DFT results

Si2N2O (amorphous, surface groups per nm²: 1.7 NH2, 3.4 OH, 3.4 NH), etch step (*NH)2(*O)SiF + HF(g) + H2O(g) → (*NH)2SiF2 + *OH + H2O(g) (HF breaking the Si-O back bond, with H2O as the proton's relay), site: Si, initial bonds (Å): F 1.59, O 1.64, N 1.69, N 1.71, bond broken: 1.64 Å, cell area: 1.18 nm² by rev-vdW-DF2//r2SCAN+rVV10 (remark: not checked against measurements; one patch of a glass that a learned potential made; one site of one small amorphous model; the surface is metastable, as it has a lower form) -> ΔE_ads of the co-adsorbed reactant pair (negative if favorable) -1.16 eV
the gas-phase dissociative ionization e⁻ + Co(NMe2)2 → Co(NMe2) + NMe2⁺ + 2 e⁻ by PBE0-D3(BJ)//ωB97X-D3(BJ) (remark: not checked against measurements; a ground state's spin is unsure; an electronic state is unsure; the ion is taken intact, though it has a lower isomer) -> 0 K thermochemical threshold energy 11.63 eV
non-crystalline In-Ga oxide of metal composition In:Ga = 2:1, O atom (bonded to 2 In and 1 Ga; 2.34 Å from the defect) at interstitial H (charge +1; as a hydroxyl; nearest metals Ga at 2.4 Å, In at 2.7 Å, Ga at 2.8 Å, Ga at 3.0 Å and In at 3.2 Å) by r²SCAN (remark: not checked against measurements; a learned potential made the glass; without the cell's charged background, about 0.2 eV higher per unit of positive charge; with the core hole its sign may differ) -> initial-state O 1s core-level shift (CLS) from the mean O binding energy in the defect-free film -0.06 eV, change in the atom's initial-state O 1s binding energy on introducing the defect 0.13 eV
alpha-Al2O3 (R-3c), interstitial Mo, in its lowest form at each charge by DD-r2SCAN (remark: not checked against measurements) -> relaxation volume for q = +1, EF at the VBM 17.6 Å³, charge-state +1 relaxation volume, Fermi level pinned to the conduction band edge 25.6 Å³
gas-phase dissociation Ta(NMe2)4⁺ → Ta(NMe2)3 + NMe2⁺ by ωB97M-V//ωB97X-D3(BJ) (remark: not checked against measurements; a ground state's spin is unsure; the ion is taken intact, though it has a lower isomer) -> reaction energy for dissociation at 0 K 8.02 eV
free pair of neutral chlorine and selenium atoms, CM-frame energies, classical scattering off the repulsive wall of the lowest electronic state found by scalar-relativistic Hartree-Fock (remark: not checked against measurements) -> diffusion cross section at 100 eV 3.85 Å², diffusion cross section at 300 eV 2.24 Å², diffusion cross section at 1000 eV 1.09 Å², diffusion cross section at 3000 eV 0.521 Å²
Si–O bond-breaking step in the wet etching of SiO2 (modeled by the Si(OSiH3)(OH)2-OSiH3 cluster) by aqueous HF with acetic acid, with 3 extra water molecules treated explicitly, 1 mol L⁻¹ preassembled etchant, via an associative pathway by r2SCAN-D4/SMD//B3LYP-D4 (remark: this method missed its lab check) -> Gibbs energy of activation at 25 °C taken as the largest increase from the reactants or any preceding minimum 45.8 kJ/mol, lg(k/s⁻¹) per bond from Eyring theory at 25 °C and c(preassociated etchant) = 1 mol/L 4.8
bilayer of WSSe (S-W-Se from the bottom) on MoSSe (S-Mo-Se from the bottom) midway between AbA BcB and AbA CaC stacking, stacking listed bottom to top, anions in uppercase, layers strained to a common in-plane lattice constant by r2SCAN+rVV10 (remark: not checked against measurements) -> total energy relative to the AbA BcB configuration 16.46 meV per unit cell, interlayer distance between facing atomic planes 3.306 Å, change in electrostatic potential from the bottom vacuum to the top vacuum 1414.5 mV
gas-phase reaction InCl2 → InCl + Cl by CCSD(T)//PBE0-D3(BJ) (remark: not checked against measurements) -> enthalpy of bond dissociation at 298 K 165.3 kJ/mol
cassiterite (SnO2), Ga_Sn, Δμi = 0 for all elements, relative to the elemental phases by rev-vdW-DF2 with HSE06 band edges (remark: not checked against measurements) -> midgap formation energy 1.33 eV, ground-state defect charge for EF − EV = Eg/2 -1 e
clean Mo(110), ordered monolayer of the carboxylic acid C13H23F3O2 (R-COOH → RCOO* + ½ H2, R = 12,12,12-trifluorododecyl), Γ = 4.09 molecules nm⁻², 2/cell by rev-vdW-DF2 (remark: this kind of calculation missed its lab check; such changes were mostly too negative; a carboxylate has bent over, and binds through its carbon too) -> ΔΦ 0.38 eV
Si–O bond cleavage in SiF3-OSi(OH)3 (SiO2 cluster model) by HF with H3PO4 in aqueous solution, with 3 extra water molecules treated explicitly, 1 mol L⁻¹ preassembled etchant, via an associative pathway by ωB97M-V/SMD//B3LYP-D4 (remark: this method missed its lab check) -> gas-phase electronic component of the free-energy barrier at 25 °C -45.4 kJ/mol, implicit solvation contribution to the free energy barrier at 25 °C 5.5 kJ/mol, ZPE correction to the activation free energy at 25 °C 11.6 kJ/mol, thermal enthalpy contribution to the Gibbs free energy of activation at 25 °C -5.0 kJ/mol, entropy term (-TΔS) of the free energy barrier at 25 °C 67.9 kJ/mol